formula; system; functional; remark; result
amorphous gallium-zinc oxide (2:1 Ga:Zn); "Ga atom (bonded to 4 O; 2.55 Å from the defect) at interstitial H (charge -1; as H on metal; nearest metals Ga at 1.6 Å, Ga at 2.5 Å, Ga at 2.9 Å, Ga at 3.0 Å and Ga at 3.2 Å)"; LAK on r²SCAN geometries; "such values missed their lab check; a learned potential made the glass; usually not the lowest form at this charge"; ⁷¹Ga C_Q -17.7 MHz
amorphous indium-gallium oxide (1:2 In:Ga); Ga atom (bonded to 4 O at 1.80 to 1.94 Å) (the lower in coupling of 2 such), defect-free, quenched sample 3; r²SCAN; "such values missed their lab check; a learned potential made the glass"; "⁷¹Ga C_Q 22.1 MHz; quadrupole asymmetry parameter η 0.54"
amorphous In-Ga oxide (In:Ga = 1:5); "Ga atom (bonded to 5 O; 3.57 Å from the defect) at interstitial H (charge -1; as H on metal; nearest metals Ga at 1.5 Å, Ga at 2.7 Å, Ga at 2.8 Å, Ga at 2.9 Å and Ga at 3.1 Å)"; HSE06 on r²SCAN geometries; "such values missed their lab check; a learned potential made the glass; usually not the lowest form at this charge"; ⁷¹Ga C_Q 20.4 MHz
a-In–Ga–Zn–O with cation ratio In:Ga:Zn = 1:4:1; Ga atom (bonded to 4 O at 1.81 to 1.92 Å) (the higher in coupling of 2 such), defect-free, quenched sample 3; r²SCAN; "such values missed their lab check; a learned potential made the glass"; "⁷¹Ga C_Q 25.7 MHz; quadrupole asymmetry parameter η 0.34"
amorphous In-Ga-Zn oxide (In:Ga:Zn = 2:3:1); Ga atom (bonded to 5 O at 1.85 to 2.06 Å), defect-free, quenched sample 5; HSE06 on r²SCAN geometries; "such values missed their lab check; a learned potential made the glass"; ⁷¹Ga C_Q -14.7 MHz
amorphous gallium-zinc oxide (5:1 Ga:Zn); Ga atom (bonded to 4 O at 1.81 to 1.90 Å) (the higher in coupling of 2 such), defect-free, quenched sample 7; HSE06 on r²SCAN geometries; "such values missed their lab check; a learned potential made the glass"; ⁷¹Ga C_Q 19.3 MHz
amorphous gallium-zinc oxide (1:1 Ga:Zn); "Ga atom (bonded to 4 O; 3.50 Å from the defect) at an O vacancy (charge 0; the missing O was bonded to 1 Ga and 2 Zn; nearest metals Ga at 1.4 Å, Zn at 1.5 Å, Zn at 1.8 Å, Ga at 3.3 Å and Ga at 3.4 Å)"; r²SCAN; "such values missed their lab check; a learned potential made the glass"; "⁷¹Ga C_Q 26.2 MHz; quadrupole asymmetry parameter η 0.23"
Ga2O3 in the amorphous phase; "Ga atom (bonded to 5 O; 3.85 Å from the defect) at interstitial H (charge -1; as a hydroxyl; nearest metals Ga at 2.4 Å, Ga at 2.5 Å, Ga at 2.6 Å, Ga at 2.6 Å and Ga at 2.9 Å)"; r²SCAN; "such values missed their lab check; a learned potential made the glass; metals trap two of the electrons; includes a lasting rearrangement of the glass"; "⁷¹Ga C_Q -14.8 MHz; quadrupole asymmetry parameter η 0.86"